Calculated properties

Crystal & System & Theory & Remark & Result \\
\hline
clean m-HfO2(-111) surface with an adsorbed Al_5 cluster & unreacted with the surface & DFT (PBEsol) & the same calculation in r2SCAN+rVV10 missed its lab check; the flat form isn't level & energy of the heaped or upright form less the flat-lying form -0.47 eV \\
(110) surface of molybdenum carrying 8.0 O per nm² on the terrace & etch step *MoO + *O → MoO2(g) (the Mo is an adatom, and takes O from the terrace), 1.12 nm² cell & r2SCAN+rVV10 & - & Mo-O distance at the transition state (a bond that the reaction forms) 2.74 Å; Mo-O distance at the transition state (a bond that the reaction breaks, shortest of 3) 2.03 Å; Mo-O distance at the transition state (a bond that the reaction breaks, longest of 3) 3.95 Å; lower bound on the transition state's imaginary frequency 153 cm-1 \\
gas-phase dissociative electron attachment e⁻ + SiCl3(OPh) → SiCl3⁻ + OPh & - & r2SCAN-D4//ωB97X-D3(BJ) & not checked against measurements & thermochemical threshold energy at 0 K 1.17 eV \\
In/Lu co-substituted wurtzite AlN with cation-site fractions of 8.33% In and 8.33% Lu & stress-free, one quasi-random Al40In4Lu4N48 cell & r2SCAN+rVV10 & - & mean Bader charge of Al 2.49 e; mean Bader charge of In 1.55 e; mean Bader charge of Lu 1.92 e; mean Bader charge of N -2.37 e \\
CsCl-type ruthenium monoaluminide & W_Al & DFT (PBEsol) & not checked against measurements & isotropic principal value of the elastic dipole (positive if it expands the crystal) 4.3 eV \\
paratellurite (tellurium(IV) oxide) & Zn_Te & hybrid DFT (HSE06) & the host's gap may be too narrow & transition level above valence band (0/-2) 1.10 eV; transition level below conduction band (0/-2) 3.11 eV \\
slab model of the monoclinic ZrO2 (111) surface (P21/c, free-standing, 5 cation layers) & with 3 H2O taken up on each face per 49 Å² cell & one-shot HSE06 on r2SCAN+rVV10 orbitals and geometries & not checked against measurements & energy relative to the bulk monoclinic (P21/c) phase and free H2O at 0 K 28.3 meV per cation \\
elemental silicon & Ta_i, charge +1, spin 1, about C3v symmetry, nucleus: Si with 4 Si at 2.35 to 2.36 Å, 4.52 Å from the atom with the most spin, mean of 3 alike & DD-PBE0 on HSE06 geometries & the ground state is unsure; sensitive to the k-mesh & net spin on the atom (in its Voronoi cell) 0.006 electrons \\
amorphous In-Zn oxide (In:Zn = 1:5) & Zn atom (bonded to 4 O; 2.43 Å from the defect) at interstitial H (charge -1; as a hydroxyl; nearest metals Zn at 2.4 Å, Zn at 2.4 Å, Zn at 2.6 Å, Zn at 2.8 Å and Zn at 2.9 Å) & DFT (r2SCAN) & such values missed their lab check; a learned potential made the glass; it may ionize in a larger cell; metals trap two of the electrons, and in HSE06 such forms are almost never as stable as charge +1; includes a lasting rearrangement of the glass & quadrupole coupling C_Q of ⁶⁷Zn 13.7 MHz; field-gradient asymmetry η 0.50 \\
gaseous Ru(CO)3(NCMe) & name: (acetonitrile)tricarbonylruthenium & B2GP-PLYP-D3(BJ)//ωB97X-D3(BJ) & not checked against measurements & vertical ionization energy 7.70 eV; adiabatic ionization energy 6.91 eV; adiabatic electron affinity 0.85 eV; anion vertical detachment energy 1.40 eV \\
gas-phase reaction CH2CCHCCH → CH2CCCCH + H & - & a collision-limit estimate on r2SCAN-D4//PBE0-D3(BJ) with Lindemann falloff & not checked against measurements & log10 of an upper bound on the rate constant in s⁻¹ (300 °C, in 100 Pa of N2) -11.7 \\
magnesium monoxide & H_i, charge -1 & hybrid DFT (HSE06) & - & distance from H to Mg (the 4 nearest Mg) 1.76 Å; stretching force constant between H and Mg (the 4 nearest Mg) 4.6 eV/Å²; distance from H to O (the 4 nearest O) 2.08 Å; stretching force constant between H and O (the 4 nearest O) 5.2 eV/Å² \\